First-principles data

HSE06 hybrid DFT predicts that MgZn<sub>7</sub>Te<sub>8</sub> (I-42m) has a calculated band gap of 2.30 eV. vdW-DF-cx gives V<sub>2</sub>CrIr<sub>9</sub> (P4/mmm) a calculated band gap of 0.00 eV. HSE03+SOC gives Mo2SSeTe2 (R3m) a calculated band gap of 0.70 eV. r2SCAN+D3(BJ)-ATM predicts that CH<sub>7</sub>N<sub>7</sub>O<sub>4</sub> (Pc) (P = 1.5 GPa) has a calculated band gap of 2.34 eV.